DFT results

[r²SCAN] TiNiRhGe (space group I-4m2) (remark: metallic, and in good metals electrons carry most of the heat): K/G = 3.33, longitudinal acoustic velocity = 5.66 km s⁻¹, transverse acoustic velocity = 2.62 km s⁻¹, average speed of sound = 2.95 km s⁻¹, TD = 370 K, κph,min = 1.1 W m⁻¹ K⁻¹
[r²SCAN] Hf3WAl8 (space group R3m) (remark: metallic, and in good metals electrons carry most of the heat): K/G = 1.40, longitudinal acoustic velocity = 5.85 km s⁻¹, transverse acoustic velocity = 3.54 km s⁻¹, average speed of sound = 3.91 km s⁻¹, TD = 458 K, κph,min = 1.1 W m⁻¹ K⁻¹
[r²SCAN] BaCuPd2F8 (space group P-1): K/G = 2.81, longitudinal acoustic velocity = 3.75 km s⁻¹, transverse acoustic velocity = 1.85 km s⁻¹, average speed of sound = 2.07 km s⁻¹, TD = 251 K, κph,min = 0.68 W m⁻¹ K⁻¹
[r²SCAN] PtGeAs (space group P2_1/c): K/G = 1.69, longitudinal acoustic velocity = 4.87 km s⁻¹, transverse acoustic velocity = 2.80 km s⁻¹, average speed of sound = 3.11 km s⁻¹, TD = 351 K, κph,min = 0.84 W m⁻¹ K⁻¹
[r²SCAN] Pd8Ge2Bi (space group C2/m) (remark: metallic, and in good metals electrons carry most of the heat): K/G = 3.85, longitudinal acoustic velocity = 4.03 km s⁻¹, transverse acoustic velocity = 1.77 km s⁻¹, average speed of sound = 2.00 km s⁻¹, TD = 236 K, κph,min = 0.66 W m⁻¹ K⁻¹
[r²SCAN] Ca3Cu2Ga4 (space group C2/m) (remark: metallic, and in good metals electrons carry most of the heat): K/G = 1.51, longitudinal acoustic velocity = 4.56 km s⁻¹, transverse acoustic velocity = 2.70 km s⁻¹, average speed of sound = 2.99 km s⁻¹, TD = 326 K, κph,min = 0.74 W m⁻¹ K⁻¹
[r2SCAN+rVV10] AgIn5Se4S4 (space group P-42m): K/G = 2.30, longitudinal acoustic velocity = 3.30 km s⁻¹, transverse acoustic velocity = 1.73 km s⁻¹, average speed of sound = 1.93 km s⁻¹, TD = 192 K, κph,min = 0.42 W m⁻¹ K⁻¹
[r²SCAN] CaYCo4Ge4 (space group P4/mmm) (remark: metallic, and in good metals electrons carry most of the heat): K/G = 1.31, longitudinal acoustic velocity = 5.37 km s⁻¹, transverse acoustic velocity = 3.30 km s⁻¹, average speed of sound = 3.65 km s⁻¹, TD = 432 K, κph,min = 1.1 W m⁻¹ K⁻¹
[r²SCAN] Cu2ScO4 (space group C2/c): K/G = 2.42, longitudinal acoustic velocity = 7.14 km s⁻¹, transverse acoustic velocity = 3.68 km s⁻¹, average speed of sound = 4.12 km s⁻¹, TD = 573 K, κph,min = 1.8 W m⁻¹ K⁻¹
[r2SCAN+rVV10] BaSrAgBi (space group F-43m): K/G = 1.69, longitudinal acoustic velocity = 3.01 km s⁻¹, transverse acoustic velocity = 1.73 km s⁻¹, average speed of sound = 1.92 km s⁻¹, TD = 176 K, κph,min = 0.34 W m⁻¹ K⁻¹
[r²SCAN] La2Rh4SnAs3 (space group P-4m2) (remark: metallic, and in good metals electrons carry most of the heat): K/G = 3.52, longitudinal acoustic velocity = 4.60 km s⁻¹, transverse acoustic velocity = 2.09 km s⁻¹, average speed of sound = 2.35 km s⁻¹, TD = 261 K, κph,min = 0.68 W m⁻¹ K⁻¹
[r²SCAN] Y4Ag2InGa (space group R-3m) (remark: metallic, and in good metals electrons carry most of the heat): K/G = 2.17, longitudinal acoustic velocity = 4.20 km s⁻¹, transverse acoustic velocity = 2.24 km s⁻¹, average speed of sound = 2.51 km s⁻¹, TD = 257 K, κph,min = 0.57 W m⁻¹ K⁻¹
[r2SCAN+rVV10] TaMoS4 (space group Cm): K/G = 1.47, longitudinal acoustic velocity = 4.21 km s⁻¹, transverse acoustic velocity = 2.51 km s⁻¹, average speed of sound = 2.78 km s⁻¹, TD = 312 K, κph,min = 0.73 W m⁻¹ K⁻¹
[r2SCAN+rVV10] SrAl2SnS6 (space group C2/c): K/G = 2.13, longitudinal acoustic velocity = 5.24 km s⁻¹, transverse acoustic velocity = 2.82 km s⁻¹, average speed of sound = 3.14 km s⁻¹, TD = 332 K, κph,min = 0.76 W m⁻¹ K⁻¹
[r2SCAN+U] LiMnCrO4 (space group Imma): K/G = 1.81, longitudinal acoustic velocity = 7.55 km s⁻¹, transverse acoustic velocity = 4.26 km s⁻¹, average speed of sound = 4.74 km s⁻¹, TD = 658 K, κph,min = 1.9 W m⁻¹ K⁻¹
[r2SCAN+rVV10] CuAsTe3 (space group Cmc2_1): K/G = 3.89, longitudinal acoustic velocity = 3.33 km s⁻¹, transverse acoustic velocity = 1.46 km s⁻¹, average speed of sound = 1.65 km s⁻¹, TD = 162 K, κph,min = 0.38 W m⁻¹ K⁻¹
[r2SCAN+rVV10] Rb2Mg3SiAs4 (space group C222): K/G = 1.54, longitudinal acoustic velocity = 3.82 km s⁻¹, transverse acoustic velocity = 2.26 km s⁻¹, average speed of sound = 2.50 km s⁻¹, TD = 249 K, κph,min = 0.52 W m⁻¹ K⁻¹
[r²SCAN] Lu3AlO6 (space group R-3): K/G = 2.20, longitudinal acoustic velocity = 5.71 km s⁻¹, transverse acoustic velocity = 3.04 km s⁻¹, average speed of sound = 3.40 km s⁻¹, TD = 437 K, κph,min = 1.2 W m⁻¹ K⁻¹
[r²SCAN] Ni5Ir (space group Amm2) (remark: metallic, and in good metals electrons carry most of the heat): K/G = 2.58, longitudinal acoustic velocity = 5.44 km s⁻¹, transverse acoustic velocity = 2.75 km s⁻¹, average speed of sound = 3.08 km s⁻¹, TD = 408 K, κph,min = 1.2 W m⁻¹ K⁻¹
[r2SCAN+U] SrCa3Mn2O8 (space group P4mm): K/G = 1.62, longitudinal acoustic velocity = 7.89 km s⁻¹, transverse acoustic velocity = 4.59 km s⁻¹, average speed of sound = 5.09 km s⁻¹, TD = 665 K, κph,min = 1.8 W m⁻¹ K⁻¹
[r²SCAN] Mg8NiSn2 (space group Immm) (remark: metallic, and in good metals electrons carry most of the heat): K/G = 2.11, longitudinal acoustic velocity = 4.77 km s⁻¹, transverse acoustic velocity = 2.57 km s⁻¹, average speed of sound = 2.87 km s⁻¹, TD = 309 K, κph,min = 0.72 W m⁻¹ K⁻¹
[r2SCAN+rVV10] Bi2Se3 (space group P21/m): K/G = 1.64, longitudinal acoustic velocity = 2.62 km s⁻¹, transverse acoustic velocity = 1.52 km s⁻¹, average speed of sound = 1.68 km s⁻¹, TD = 160 K, κph,min = 0.32 W m⁻¹ K⁻¹ [lab value: Bi2Se3 (R-3m): Debye temperature 182 K (0 K)]
[r²SCAN] LiTaF6 (space group R-3): K/G = 0.66, longitudinal acoustic velocity = 2.84 km s⁻¹, transverse acoustic velocity = 2.01 km s⁻¹, average speed of sound = 2.18 km s⁻¹, TD = 274 K, κph,min = 0.68 W m⁻¹ K⁻¹
[r²SCAN] DyHg2 (space group P6/mmm) (remark: metallic, and in good metals electrons carry most of the heat): K/G = 2.21, longitudinal acoustic velocity = 3.02 km s⁻¹, transverse acoustic velocity = 1.60 km s⁻¹, average speed of sound = 1.79 km s⁻¹, TD = 186 K, κph,min = 0.42 W m⁻¹ K⁻¹